We ran ωB97M-V/SMD//B3LYP-D4 with no outer waters on [GaBr2(H2O)4]+ in aqueous media (octahedrally coordinated, singlet spin state) and found that its gallium–bromine Wiberg bond order (WBO) is 0.80, its minimum Ga–water Wiberg bond order is 0.33 and its largest Wiberg index between gallium and any aqua ligand is 0.35.